crystal; symmetry; method; result
Ta6MoRh; Cmmm, #65; PBEsol; "DOS within ~0.2 eV of E_F 0.662 states/eV per atom; VRH shear modulus G 80.62 GPa; Hill-averaged Young's modulus 216.5 GPa; VRH Poisson's ratio 0.343; longitudinal sound speed in the polycrystalline material 4.592 km s⁻¹; speed of sound (shear waves, polycrystal) 2.245 km s⁻¹"
TiW3; P4/nmm, #129; HSE06; DOS within ~0.2 eV of E_F 0.703 states/eV per atom
Sc7GaN8; I4/mmm, #139; HSEsol; theoretical minimum direct band gap 1.053 eV
TaCuAg; P4/nmm, #129; r2SCAN; "DOS within ~0.2 eV of E_F 0.443 states/eV per atom; Drude plasma energy ħω_p averaged over directions 5.423 eV; in-plane Drude plasma frequency 6.037 eV; ħω_p,c 3.917 eV; bulk resistivity × MFP, directional mean 11.39 10⁻¹⁶ Ω m²; bulk resistivity × MFP, basal plane 9.113 10⁻¹⁶ Ω m²"
Ba4CuAuO4Cl2; C2/m, #12; r2SCAN; theoretical band-gap energy 2.23 eV
CaZn7O8; P3m1, #156; GW (G0W0@HSE06); theoretical band-gap energy 3.40 eV
CdHg3Zn2Se6; P3m1; PBEsol; ΔH_f -0.39 eV per atom
LiIrSe2; R-3m, #166; PBEsol; mean atomic volume 18.2 A^3/atom
Cd3Zn2S4Te; R3m; HISS; effective mass of electrons 0.19 m0
Rb2PbF2Cl2; I4/mmm, #139; HSE06; theoretical band-gap energy 4.50 eV
Li2ScGaTe4; I-4; PBEsol; "VRH shear modulus G 6.93 GPa; Hill-averaged Young's modulus 19.15 GPa; C11 32.14 GPa; C12 22.07 GPa; C13 24.72 GPa"
InTlAl3Sb5; Imm2, #44; r²SCANh; theoretical minimum direct band gap 0.990 eV